DFT results

the third transition state for Si–N bond breaking in silicon nitride wet etching by aqueous HF2⁻ (cluster model Si(NH2)2(OH)-NHSiH3) (4 further explicit waters, etchant at 1 mol/L, associative path; at this point: H transfer) was studied in ωB97M-V/SMD//B3LYP-D4, where its Si–N(leaving group) Wiberg bond index equals 0.43, its IAO partial charge of the central Si equals 1.82 e and its leaving N atom charge (IAO) equals -0.97 e.
Within ωB97M-V/SMD//B3LYP-D4, the third intermediate along the aqueous OH⁻ etching pathway of silicon nitride, modeled as Si-N bond cleavage in the SiF3-NHSiH3 cluster (6 further explicit waters, etchant at 1 mol/L, associative path; at this point: adduct) is found to have a Si–N(leaving group) Wiberg bond index of 0.39, an IAO partial charge of the central Si of 1.92 e and a leaving N atom charge (IAO) of -0.93 e.